Calculated properties

(1 1 0) Fe2 Mn2 Ni3 Pd1 surface (P4/mmm), 3.7 Å thin film; PET-OMat-S (machine-learned potential); γ_surf: 1.96 J/m²